First-principles data

We ran r²SCAN on δ-TiH2 (110) (4.7 Å film) and found that its work function is 3.25 eV.

We ran DFT-LDA on the (001) surface of WCu (Cmme) (8.0 Å film) and found that its work function is 5.69 eV.

When a two-dimensional crystal of CaNiPI (R3m) (2 layers) is calculated with DFT-LDA (remark: doubtful), the work function is 5.60 eV.

We ran GGA-PBE on Ir4ZnAlB4 (110) (C2/m) (8.5 Å film) and found that its work function is 4.35 eV.

We ran GGA-PBEsol on the (110) surface of Co (Fm-3m) (9.8 Å film) and found that its work function is 4.49 eV. When Co (fcc, Fm-3m) is measured, the work function is 5 eV.

When Ni2GeSi (001) (P2_1) (9.2 Å film) is calculated with GGA-PBE, the work function is 4.43 eV.

We ran GGA-PBEsol on the (010) surface of HfSnO4 (Cmmm) (3.4 Å film) and found that its work function is 5.93 eV.

When MnAuZn2 (110) (P4/mmm) (3.9 Å film) is calculated with GGA-PBEsol, the work function is 4.51 eV.